Calculated properties

La3RhPt2Sn3 (P-62m), (10-10) surface, 13.1 Å film by HSE06 => work function Φ 2.74 eV
Al3PtTiTa (No. 186) by PET-OMat-S (machine-learned potential) => Hill-averaged shear modulus GH 86.11 GPa, VRH-averaged elastic modulus E 217.5 GPa, maximum phonon frequency at Γ (simulation cell) 524.4 cm-1, ΔH_mix relative to Ta2PtAl3 (P63/mmc) and Ti2PtAl3 (P63/mmc) 19.28 meV per atom, Hill-averaged Poisson ratio 0.263, polycrystalline longitudinal sound velocity 5.480 km s⁻¹